DFT results

HSE06 ΔSCF on r2SCAN+rVV10 geometries gives a surface Ga atom (bonded to 4 O, and to N of the adsorbate; 1.7 Å below the adsorbate-free surface's top heavy atom) beside intact adsorbed ZrCp(NMe2)3 on pristine am-InGaZnO4 surface (at a coverage of 0.86/nm²) (remark: its lab check passed, but had no case like this; one small patch, and a learned potential made the glass; at best metastable, as a reacted form is lower) a Ga 2p3/2 BE shift from the substrate signal of -0.22 eV.